DFT results

Crystal & Space group & System & Method & Remark & Result \\
\hline
rhombohedral Ga5PSb4 & No. 160 & substitutional Ge on the Ga site (Ge(Ga)) (site 3 of 5), 6.67% Ge doping & DFT-LDA & - & DOS near EF (about ±0.4 eV) 0.125 states/eV per atom \\
trigonal Ti3LiS6 & No. 164 & substitutional Cl on the S site (Cl(S)) (site 2 of 3), on 1 of 18 sublattice sites & GFN1-xTB (tight binding) & - & DOS near EF (about ±0.4 eV) 0.822 states/eV per atom \\
cubic InTi3N4 & No. 221 & neutral N vacancy (V(N)) (next to 2 In and 4 Ti), 32 atoms per supercell & DFT (PBEsol) & - & DOS near EF (about ±0.4 eV) 0.455 states/eV per atom \\
trigonal TiHf5N6 & No. 164 & substitutional C on the N site (C(N)) (site 2 of 3), 16.7% C doping & RPBE & - & DOS near EF (about ±0.4 eV) 0.311 states/eV per atom \\
trigonal CGSe (CuGaSe2) & No. 156 & substitutional Zn on the Ga site (Zn(Ga)), on 1 of 9 sublattice sites & PW91 & - & DOS near EF (about ±0.4 eV) 0.151 states/eV per atom \\
orthorhombic Ir2TaZrSi2 & No. 31 & - & PW91 & - & DOS near EF (about ±0.4 eV) 0.487 states/eV per atom \\
Pt2Pd4GeSi2 & Amm2 & - & DFT (PBE) & - & DOS near EF (about ±0.4 eV) 0.218 states/eV per atom \\
211 MAX phase AlZr2C & - & substitutional B on the C site (B(C)), on 1 of 8 sublattice sites & r2SCAN meta-GGA & - & DOS near EF (about ±0.4 eV) 0.385 states/eV per atom \\
trigonal PtSnS2Se2 & No. 164 & neutral S vacancy (V(S)), 24 atoms per supercell & DFT-LDA & doubtful: the average over energy may be far from the value at the Fermi level itself, and can even change the other way & DOS near EF (about ±0.4 eV) 0.142 states/eV per atom \\
CuZnS2 & P3m1 & neutral Cu-on-Zn antisite, under +2% of biaxial strain in the (0001) plane, 36-atom cell & r2SCAN meta-GGA & - & DOS near EF (about ±0.4 eV) 0.557 states/eV per atom \\
Ti3WTe6S2 & - & sheet & revPBE & - & DOS near EF (about ±0.4 eV) 0.677 states/eV per atom; spin polarization near EF -0.21 %; largest single-site spin moment (m_max) 0.345 Bohr magnetons \\
trigonal NbTiCN & No. 156 & - & DFT (PBE) & - & DOS near EF (about ±0.4 eV) 0.642 states/eV per atom \\
rhombohedral NiCoSi4 & No. 166 & neutral Co self-interstitial (Co(i)), 24 atoms per supercell & DFT (PBE) & - & DOS near EF (about ±0.4 eV) 0.214 states/eV per atom \\
hexagonal W3NbSe8 & No. 187 & neutral W-on-Se antisite (W(Se)) (site 2 of 4), 36 atoms per supercell & r2SCAN+rVV10 & - & DOS near EF (about ±0.4 eV) 0.311 states/eV per atom \\
trigonal MoTaSe2Te2 & No. 156 & biaxially strained by +1.2% in the (0001) plane & r2SCAN meta-GGA & - & DOS near EF (about ±0.4 eV) 0.376 states/eV per atom \\
trigonal B3N2P & No. 156 & - & MS2 & - & DOS near EF (about ±0.4 eV) 0.038 states/eV per atom \\